[ωB97M-V//ωB97X-D3(BJ)] gaseous MnBr(CO)2, name: bromodicarbonylmanganese: Mn 3d share of the orbital emptied by vertical ionization = 47 %, C 2p share of the orbital emptied by vertical ionization = 28 %, O 2p share of the orbital emptied by vertical ionization = 17 %, root-mean-square radius of the orbital emptied by vertical ionization = 1.8 Å